Calculated properties

[PET-OMAD-S (machine-learned potential)] TiNbAl6 [Cmmm, #65]: Hill-averaged shear modulus GH = 87.26 GPa, VRH Young's modulus = 206.3 GPa, Poisson's ratio (Voigt–Reuss–Hill average) = 0.182, vL (polycrystal) = 7.472 km s⁻¹, polycrystalline transverse sound velocity = 4.659 km s⁻¹, elastic Debye temperature θD = 611.3 K
[r²SCAN] Ba2ScTaO6 [P4/mmm, #123]: ΔHf = -3.47 eV/atom
[GGA-PBEsol] Y3AlO6 [R3, #146], at a pressure of 9 GPa: average volume per atom = 11.8 Å³/atom
[r²SCAN] Rh3Ni3Ru2Al8 [P4/mmm, #123]: theoretical bandgap = 0.00 eV